Simulation summary

Within r2SCAN+U, monoclinic BaNbO8V2 (C2/m) is found to have an average atomic basin volume of barium from Bader analysis of 25.9 Å^3, an average atomic basin volume of niobium from Bader analysis of 9.3 Å^3, an average atomic basin volume of vanadium from Bader analysis of 8.0 Å^3 and an average atomic basin volume of oxygen from Bader analysis of 17.2 Å^3. monoclinic C6H18N2O10Te2V2 (P2_1/c) was studied in r2SCAN+U+rVV10, where its average atomic basin volume of nitrogen from Bader analysis equals 8.5 Å^3, its average atomic basin volume of hydrogen from Bader analysis equals 5.3 Å^3, its average atomic basin volume of vanadium from Bader analysis equals 7.2 Å^3, its average atomic basin volume of carbon from Bader analysis equals 8.6 Å^3, its average atomic basin volume of oxygen from Bader analysis equals 15.6 Å^3 and its average atomic basin volume of tellurium from Bader analysis equals 17.3 Å^3. orthorhombic AsPd5Zn2 (Pbam) was studied in r2SCAN meta-GGA, where its average atomic basin volume of palladium from Bader analysis equals 16.0 Å^3, its average atomic basin volume of zinc from Bader analysis equals 11.3 Å^3 and its average atomic basin volume of arsenic from Bader analysis equals 14.3 Å^3. Within r2SCAN+rVV10, Rb2Hg2UBr6 (C2/m) is found to have an average atomic basin volume of rubidium from Bader analysis of 30.4 Å^3, an average atomic basin volume of mercury from Bader analysis of 42.5 Å^3, an average atomic basin volume of uranium from Bader analysis of 20.1 Å^3 and an average atomic basin volume of bromine from Bader analysis of 40.4 Å^3. triclinic P3RhSi3 (P1) was studied in r2SCAN meta-GGA, where its average atomic basin volume of rhodium from Bader analysis equals 18.0 Å^3, its average atomic basin volume of silicon from Bader analysis equals 13.5 Å^3 and its average atomic basin volume of phosphorus from Bader analysis equals 19.3 Å^3. Within r2SCAN+rVV10, monoclinic Br5Ca4P (C2/m) is found to have an average atomic basin volume of calcium from Bader analysis of 13.9 Å^3, an average atomic basin volume of phosphorus from Bader analysis of 38.1 Å^3 and an average atomic basin volume of bromine from Bader analysis of 40.5 Å^3. HgNpVI6 (P312) was studied in r2SCAN+U+rVV10, where its average atomic basin volume of mercury from Bader analysis equals 42.4 Å^3, its average atomic basin volume of neptunium from Bader analysis equals 21.3 Å^3, its average atomic basin volume of vanadium from Bader analysis equals 13.3 Å^3 and its average atomic basin volume of iodine from Bader analysis equals 46.8 Å^3. Within r2SCAN+rVV10, BaAsN (C2/m) is found to have an average atomic basin volume of barium from Bader analysis of 28.3 Å^3, an average atomic basin volume of arsenic from Bader analysis of 36.3 Å^3 and an average atomic basin volume of nitrogen from Bader analysis of 14.5 Å^3. tetragonal CuIn2MnRh4 (P4/mmm) was studied in r2SCAN meta-GGA, where its average atomic basin volume of manganese from Bader analysis equals 10.8 Å^3, its average atomic basin volume of rhodium from Bader analysis equals 17.2 Å^3, its average atomic basin volume of copper from Bader analysis equals 11.6 Å^3 and its average atomic basin volume of indium from Bader analysis equals 14.1 Å^3. Hf3ZrCN3 (Pm-3m) was studied in r2SCAN meta-GGA, where its average atomic basin volume of hafnium from Bader analysis equals 11.1 Å^3, its average atomic basin volume of zirconium from Bader analysis equals 11.3 Å^3, its average atomic basin volume of carbon from Bader analysis equals 13.8 Å^3 and its average atomic basin volume of nitrogen from Bader analysis equals 12.3 Å^3. TaW14Mo (Cmmm) was studied in r2SCAN meta-GGA, where its average atomic basin volume of tantalum from Bader analysis equals 13.8 Å^3, its average atomic basin volume of tungsten from Bader analysis equals 16.2 Å^3 and its average atomic basin volume of molybdenum from Bader analysis equals 15.0 Å^3. Within r2SCAN meta-GGA, Ca2Pd3CuAl4 (P-4m2) is found to have an average atomic basin volume of calcium from Bader analysis of 14.0 Å^3, an average atomic basin volume of palladium from Bader analysis of 31.9 Å^3, an average atomic basin volume of copper from Bader analysis of 21.6 Å^3 and an average atomic basin volume of aluminum from Bader analysis of 10.4 Å^3. Within r2SCAN meta-GGA, monoclinic AgAsF4O (P2_1/c) is found to have an average atomic basin volume of silver from Bader analysis of 19.3 Å^3, an average atomic basin volume of arsenic from Bader analysis of 5.4 Å^3, an average atomic basin volume of oxygen from Bader analysis of 13.1 Å^3 and an average atomic basin volume of fluorine from Bader analysis of 13.4 Å^3. Within r2SCAN+rVV10, tetragonal SnTe2 (I-42d) is found to have an average atomic basin volume of tin from Bader analysis of 25.8 Å^3 and an average atomic basin volume of tellurium from Bader analysis of 43.4 Å^3. orthorhombic Co2MnS4 (Imma) was studied in r2SCAN meta-GGA, where its average atomic basin volume of cobalt from Bader analysis equals 10.9 Å^3, its average atomic basin volume of manganese from Bader analysis equals 9.3 Å^3 and its average atomic basin volume of sulfur from Bader analysis equals 20.1 Å^3. Within r2SCAN meta-GGA, Sr2Pt3Zn (P63/mmc) is found to have an average atomic basin volume of strontium from Bader analysis of 17.0 Å^3, an average atomic basin volume of platinum from Bader analysis of 23.8 Å^3 and an average atomic basin volume of zinc from Bader analysis of 14.4 Å^3. Within r2SCAN+rVV10, monoclinic I4NbORb (C2) is found to have an average atomic basin volume of rubidium from Bader analysis of 27.4 Å^3, an average atomic basin volume of niobium from Bader analysis of 12.8 Å^3, an average atomic basin volume of oxygen from Bader analysis of 15.7 Å^3 and an average atomic basin volume of iodine from Bader analysis of 45.5 Å^3. Co3Al (Fm-3m) was studied in r2SCAN meta-GGA, where its average atomic basin volume of cobalt from Bader analysis equals 13.3 Å^3 and its average atomic basin volume of aluminum from Bader analysis equals 5.3 Å^3. Within r2SCAN meta-GGA, Ca2Rh3AlSi4 (P-4m2) is found to have an average atomic basin volume of calcium from Bader analysis of 12.8 Å^3, an average atomic basin volume of rhodium from Bader analysis of 22.4 Å^3, an average atomic basin volume of aluminum from Bader analysis of 7.3 Å^3 and an average atomic basin volume of silicon from Bader analysis of 17.3 Å^3. Within r2SCAN+rVV10, hexagonal MoSTe (P6_3mc) is found to have an average atomic basin volume of molybdenum from Bader analysis of 14.3 Å^3, an average atomic basin volume of tellurium from Bader analysis of 27.3 Å^3 and an average atomic basin volume of sulfur from Bader analysis of 22.4 Å^3. Within r2SCAN meta-GGA, orthorhombic Ag5PdSc6 (Cmmm) is found to have an average atomic basin volume of scandium from Bader analysis of 11.9 Å^3, an average atomic basin volume of palladium from Bader analysis of 28.1 Å^3 and an average atomic basin volume of silver from Bader analysis of 27.0 Å^3. triclinic C12H11NO3 (P-1) was studied in r2SCAN+rVV10, where its average atomic basin volume of carbon from Bader analysis equals 9.2 Å^3, its average atomic basin volume of hydrogen from Bader analysis equals 5.7 Å^3, its average atomic basin volume of oxygen from Bader analysis equals 16.9 Å^3 and its average atomic basin volume of nitrogen from Bader analysis equals 10.9 Å^3. Within r2SCAN+rVV10, monoclinic FO3Tc (P2_1/c) is found to have an average atomic basin volume of technetium from Bader analysis of 9.0 Å^3, an average atomic basin volume of oxygen from Bader analysis of 14.5 Å^3 and an average atomic basin volume of fluorine from Bader analysis of 12.5 Å^3. K2AgInF6 (R-3) was studied in r2SCAN meta-GGA, where its average atomic basin volume of potassium from Bader analysis equals 20.0 Å^3, its average atomic basin volume of silver from Bader analysis equals 19.6 Å^3, its average atomic basin volume of indium from Bader analysis equals 11.1 Å^3 and its average atomic basin volume of fluorine from Bader analysis equals 16.0 Å^3. Within r2SCAN meta-GGA, L21 Au2CeIn is found to have an average atomic basin volume of cerium from Bader analysis of 19.4 Å^3, an average atomic basin volume of gold from Bader analysis of 25.1 Å^3 and an average atomic basin volume of indium from Bader analysis of 20.6 Å^3. tetragonal AlBi2Ga (I-42d) was studied in r2SCAN+rVV10, where its average atomic basin volume of gallium from Bader analysis equals 22.8 Å^3, its average atomic basin volume of aluminum from Bader analysis equals 13.5 Å^3 and its average atomic basin volume of bismuth from Bader analysis equals 45.3 Å^3. Within r2SCAN meta-GGA, tetragonal Au2CuV (P4/mmm) is found to have an average atomic basin volume of vanadium from Bader analysis of 11.0 Å^3, an average atomic basin volume of copper from Bader analysis of 11.2 Å^3 and an average atomic basin volume of gold from Bader analysis of 19.4 Å^3. rhombohedral Br2CeH (R3m) was studied in r2SCAN+rVV10, where its average atomic basin volume of cerium from Bader analysis equals 19.3 Å^3, its average atomic basin volume of hydrogen from Bader analysis equals 8.1 Å^3 and its average atomic basin volume of bromine from Bader analysis equals 35.4 Å^3. Within r2SCAN meta-GGA, orthorhombic CsF6HgY (Imma) is found to have an average atomic basin volume of cesium from Bader analysis of 41.5 Å^3, an average atomic basin volume of yttrium from Bader analysis of 12.3 Å^3, an average atomic basin volume of mercury from Bader analysis of 19.0 Å^3 and an average atomic basin volume of fluorine from Bader analysis of 17.8 Å^3. monoclinic Fe3MnP2 (Pm) was studied in r2SCAN meta-GGA, where its average atomic basin volume of manganese from Bader analysis equals 9.7 Å^3, its average atomic basin volume of iron from Bader analysis equals 10.0 Å^3 and its average atomic basin volume of phosphorus from Bader analysis equals 14.2 Å^3. monoclinic AuInSr4 (C2/c) was studied in r2SCAN meta-GGA, where its average atomic basin volume of strontium from Bader analysis equals 28.7 Å^3, its average atomic basin volume of gold from Bader analysis equals 51.4 Å^3 and its average atomic basin volume of indium from Bader analysis equals 73.9 Å^3. cubic AlCa3O (Pm-3m) was studied in r2SCAN meta-GGA, where its average atomic basin volume of calcium from Bader analysis equals 15.0 Å^3, its average atomic basin volume of aluminum from Bader analysis equals 50.8 Å^3 and its average atomic basin volume of oxygen from Bader analysis equals 16.4 Å^3.